DFT results

When Mn substituting for Hf in HfTi3C2 in P-3m1 (16.7% Mn) is calculated with PBEsol, the lattice parameter a is 6.137 angstrom, the c is 4.956 angstrom, the average of the 3 shortest interatomic distances from the doping site is 1.961 angstrom and the change in average atomic volume is -2.145 %. We ran PBEsol on the (10-10) surface of Ca2MgAg3 in P-3m1 (8.7 Å film) (remark: doubtful) and found that its near-Fermi-level density of states (DOS, window half-width ≈ 0.2 eV) is 0.569 states/eV per atom. We ran HSE06 on AgCuAl2S4 in I-42m (remark: doubtful: it includes the strain energy of another functional's geometry) and found that its formation energy from the elements is -0.91 eV/atom. We ran r2SCAN on Pt3Pd2Cu in P-3m1 and found that its lattice parameter a is 2.745 angstrom, its c is 13.45 angstrom, its theoretical density is 16.29 g/cm3, its average nearest-neighbor distance is 2.687 angstrom and its minimum nearest-neighbour distance is 2.628 angstrom. When the (001) surface of InNiO3 in Pnma (10.2 Å film) is calculated with HSE06, the largest local magnetic moment (spin contribution) is 1.022 μB. We ran LAK on NiB2O4 in C2/c (remark: not the ground state) and found that its largest local magnetic moment (spin contribution) is 1.719 μB. We ran r2SCAN on Zn at the Ga position (ZnGa) (next to 1 N) in Ga3AlNP3 in P3m1 (1 in 12) (remark: doubtful: the moment doesn't fit the electron count, so bands are partly filled on this k-mesh) and found that its calculated electronic gap between occupied and empty levels is 0.000 eV. We ran SevenNet-l3i5 (machine-learned potential) on NbC in P-6m2 and found that its K_0 is 302 GPa. Experiment gives NbC (Fm-3m) a bulk modulus of 296 GPa. We ran optB88-vdW on the (101) surface of Nb4GaGe in P4/mcc (4.0 Å film) (remark: doubtful: it includes the strain energy of another functional's geometry) and found that its E_surf is 1.91 J m⁻². When the (010) surface of HfZr2N in Immm (8.8 Å film) is calculated with r2SCAN+SOC, the workfunction is 3.40 eV. When a 2D form of TaMoS2Se2 in P2/m (2 layers) is calculated with r2SCAN+SOC, the near-Fermi-level density of states (DOS, window half-width ≈ 0.2 eV) is 0.470 states/eV per atom. We ran PBEsol on the (11-20) surface of SrMgIrO6 in P312 (5.2 Å film) and found that its calculated electronic band gap is 0.00 eV. We ran r2SCAN on the (100) surface of Pt3Au2Cu4 in C2/m (4.0 Å film) and found that its near-Fermi-level density of states (DOS, window half-width ≈ 0.2 eV) is 0.539 states/eV per atom. We ran rev-vdW-DF2 on Si at the C position (SiC) (site 2 of 2) in Zr5NbC6 in C2/m (1 in 18) and found that its near-Fermi-level density of states (DOS, window half-width ≈ 0.4 eV) is 0.235 states/eV per atom. We ran PBEsol on Nb at the Se position (NbSe) in NiSeO4 in Cmcm (1 in 6) and found that its calculated electronic gap between occupied and empty levels is 0.000 eV. When MgScZr2 in P4mm is calculated with PBEsol, the stiffness matrix element C13 is 56.48 GPa, the stiffness matrix element C33 is 84.98 GPa, the stiffness matrix element C44 is 49.88 GPa, the ν_H is 0.304, the longitudinal sound speed in the polycrystalline material is 4.814 km s⁻¹ and the S-wave velocity of the polycrystalline material is 2.554 km s⁻¹. When the (110) surface of KNaPdSe2 in Cmc21 (10.7 Å film) is calculated with r2SCAN, the ionisation energy is 3.74 eV. When the (10-10) surface of CaCu2Ge in P63/mmc (10.7 Å film) is calculated with LDA (remark: doubtful), the near-Fermi-level density of states (DOS, window half-width ≈ 0.2 eV) is 0.482 states/eV per atom. When P at the Se position (PSe) (site 3 of 3) in Li2Ta2Se3S in P3m1 (1 in 12) is calculated with r2SCAN, the substitutional energy is 0.73 eV. We ran rSCAN on Nb at the Al position (NbAl) in D019 Ti3Al (1 in 6) and found that its calculated electronic gap between occupied and empty levels is 0.000 eV. We ran PBEsol on Sc4Y4As4Bi3Sb in R3m and found that its Voigt–Reuss–Hill shear modulus is 40.50 GPa, its Hill-averaged Young's modulus is 102.9 GPa, its stiffness matrix element C11 is 122.2 GPa, its stiffness matrix element C12 is 41.21 GPa, its stiffness matrix element C13 is 57.88 GPa and its stiffness matrix element C33 is 112.3 GPa. When P at the Si position (PSi) (next to 1 Al and 6 Mn) in Mn3Al2Si3 in P-1 (1 in 12) is calculated with r2SCAN (remark: doubtful), the lattice parameter a is 4.629 angstrom, the b-axis lattice constant is 6.401 angstrom, the c is 7.551 angstrom, the average of the 7 shortest interatomic distances from the doping site is 2.358 angstrom and the change in average atomic volume is 0.501 %. We ran HSE06 on Lu substituting for Mo in beta-MoGe2 in I4/mmm (1 in 9) and found that its near-Fermi-level density of states (DOS, window half-width ≈ 0.4 eV) is 0.211 states/eV per atom. When a thin (111)-oriented layer of PdIn2 (about 7 Å thick, with Al for the outermost In) is calculated with PBEsol, the average nearest-neighbor distance is 2.638 angstrom, the thickness between the outermost atoms is 4.115 angstrom and the first-neighbor distance from a substitutional site to the film's host atoms is 2.618 angstrom.